First-principles data

Mo (space group Im-3m), Mn on Mo's site at the 1/2⟨111⟩ edge dislocation, Burgers vector 1/2⟨111⟩, line along ⟨112⟩, glide plane (110), one defect per 7.7 Å of line by PBEsol -> distance between Mn and its closest neighboring atom at the core 2.37 Å, Löwdin atomic charge of Mn at the dislocation core 0.29 e, distance from the dislocation core center to the most stable site 0.8 Å, Voronoi excess volume of its most favourable core site before segregation -3.3 %